Calculated properties

cesium plutonium oxide (Cs₂Pu₂O₇) [#12]
functional: r2SCAN shifted to the HSE06 gap
calculated onset above band gap: 0.01 eV
onset of direct absorption at 10 per μm: 2.39 eV
direct absorption at 589 nm: 0.00 per μm
efficiency of an ideal solar cell 0.5 μm thick by direct absorption: 15.7 %

In₂Ir₂PdSnY₃ [#38]
functional: r2SCAN
electrons per atom (filled shells, Y 4d): 2.0
band centre from the Fermi level (filled shells, Y 4d): -2.51 eV
electrons per atom (filled shells, Ir 5d): 8.2
band centre from the Fermi level (filled shells, Ir 5d): -2.32 eV
electrons per atom (filled shells, Pd 4d): 9.3
band centre from the Fermi level (filled shells, Pd 4d): -3.54 eV

MnAsO₄ (manganese(III) arsenate) [#65]
functional: r2SCAN+U shifted to the HSE06 gap
refractive index at long wavelengths: 2.09
electronic permittivity: 4.38
refractive index at 589 nm: 2.15
birefringence at long wavelengths: 0.284
birefringence at 589 nm: 0.298
Abbe number: 23

C₉H₁₅CoNO₇P₂ [#9]
functional: r2SCAN+rVV10
elastic constant (C44): 7.2 GPa
elastic constant (C55): 18.1 GPa
elastic constant (C66): 11.5 GPa
elastic constant (C15): -0.2 GPa
elastic constant (C25): -2.8 GPa
elastic constant (C35): -5.3 GPa

Ag2Cr2RhS6 [C2/m]
functional: r2SCAN
electrons per atom (filled shells, Ag 4d): 9.8
band centre from the Fermi level (filled shells, Ag 4d): -3.60 eV
electrons per atom (filled shells, Cr 3d): 4.7
band centre from the Fermi level (filled shells, Cr 3d): -2.39 eV
electrons per atom (filled shells, Rh 4d): 7.8
band centre from the Fermi level (filled shells, Rh 4d): -2.61 eV

La-Ru-In compound La₂Ru₂In [#15]
functional: r2SCAN
energy of formation: -0.38 eV/atom

Sc-Ta-Pt compound ScTaPt₆ [#123]
functional: r2SCAN
energy of formation: -0.95 eV/atom

HfZn4 [Imma]
functional: r2SCAN
volume: 15.6 Å³/atom

TaNiRh [P63/mmc]
functional: r2SCAN
shear modulus: 90.2 GPa
Young's modulus: 243 GPa
Poisson ratio: 0.34
density: 13.7 g/cm³
hydrostatic bulk modulus: 260 GPa
universal anisotropy index: 0.79

Ca-La-Ni-Al compound CaLa₂Ni₄Al₂ [#12]
functional: r2SCAN
electrons per atom (filled shells, Al 3p): 2.5
band centre from the Fermi level (filled shells, Al 3p): -2.54 eV

C₁₄H₂₈MnN₂O₁₂S₂ [#2]
functional: r2SCAN+rVV10 shifted to the HSE06 gap
refractive index at long wavelengths: 1.59
electronic permittivity: 2.53
refractive index at 589 nm: 1.61
birefringence at long wavelengths: 0.146
birefringence at 589 nm: 0.158
Abbe number: 49

BaFe2AmO5 [P4/mmm]
functional: HSE06
sizes of the largest moments within atomic spheres (Am): 5.54 μB
sizes of the largest moments within atomic spheres (Fe): 3.76 μB
sizes of the largest moments within atomic spheres (O): 0.20 μB